Computed values

HSE06 gives Sn<sub>4</sub>AsI<sub>3</sub>Br<sub>2</sub> (C2/m) an enthalpy of formation of -0.50 eV atom⁻¹.